{"compound": "CmTaO4", "space_group": "C2/c", "method": "r²SCAN", "average volume per atom [Å³/atom]": 13.1}
{"compound": "Bi2Dy", "space_group": "Cmce", "method": "r²SCAN", "Dy d-state contribution to the DOS at the Fermi level [per eV per Dy atom]": 0.22}
{"compound": "indium monobromide", "space_group": "Cmcm", "method": "r²SCAN", "formation enthalpy [eV atom⁻¹]": -0.77, "expt.": "formation enthalpy -0.9084 eV/atom (298.15 K)"}
{"compound": "Zr2CaBa2O7", "space_group": "Cc", "method": "r²SCAN", "formation enthalpy [eV atom⁻¹]": -3.47}
{"compound": "Pd2Li9O4F5", "space_group": "Immm", "method": "r²SCAN+rVV10", "average volume per atom [Å³/atom]": 9.1}
{"compound": "RuLaB4", "space_group": "Cmmm", "method": "r²SCAN", "density [g/cm^3]": 7.03, "signed distance to the hull of all other phases (positive above) [meV atom⁻¹]": 96, "E_coh per atom [eV atom⁻¹]": 6.35, "D(EF) [per eV per atom]": 0.13}
{"compound": "Nb3Fe4RbO12", "space_group": "P1", "method": "r²SCAN+U", "density [g/cm^3]": 4.94}
{"compound": "vanadium(III) oxyfluoride", "space_group": "Pmn21", "method": "r²SCAN+U", "average volume per atom [Å³/atom]": 11.0}